Simulation summary

Crystal & Case & Method & Remark & Ga 2p BE shift vs. mean Ga BE of the defect-free film [eV] \\
\hline
melt-quenched amorphous InGaZnO$_{4}$ (quench rate 3 K/ps) & Ga atom (with a share of the trapped electrons; neighbours O at 1.86 and 1.87 Å; nearest metal Ga at 2.56 Å; 3.53 Å from the defect) at an O vacancy holding one H (charge -1; as H on metal; the missing O was bonded to 1 Ga and 2 Zn; nearest metals Ga at 1.8 Å, Zn at 2.0 Å, Zn at 2.7 Å, Ga at 3.0 Å and Ga at 3.3 Å) & LAK ΔSCF on r2SCAN geometries & not checked against measurements; a learned potential made the glass; metals trap two of the electrons, and in HSE06 such forms are almost never as stable as charge +1; includes a lasting rearrangement of the glass; without the cell's charged background, about 0.2 eV higher per unit of positive charge & -0.38 \\